First-principles data

With transition-state theory on optB88-vdW//r2SCAN+rVV10 (no better than guessing on published processes), we obtain for the initial uptake of GeH4 with no inhibitor on dimerized Si(100) (2×1) with one Si-Cl bond on every dimer atom vs. a-SiO2 with [OH] = 4.1 nm⁻² (precursor partial pressure 10 Pa) (remark: r2SCAN+rVV10 missed its lab check on sticking probabilities; first steps on ideal surfaces, not a film's selectivity; one patch of a glass that a learned potential made; the limits are for a further step that takes 1 s or no time; the reference surface relaxed to a lower form; the slab has a lower form; this approach missed its lab check on selectivity; uptake on Cl-terminated Si is rough) a lower limit of log10 of the uptake rate on Cl-terminated Si over that on SiO2 (400 °C) of -6.6, a lower limit of log10 of the uptake rate on Cl-terminated Si over that on SiO2 (500 °C) of -7.3, a lower limit of log10 of the uptake rate on Cl-terminated Si over that on SiO2 (600 °C) of -8.0, a upper limit of log10 of the uptake rate on Cl-terminated Si over that on SiO2 (400 °C) of -0.7, a upper limit of log10 of the uptake rate on Cl-terminated Si over that on SiO2 (500 °C) of -0.5 and a upper limit of log10 of the uptake rate on Cl-terminated Si over that on SiO2 (600 °C) of -0.4.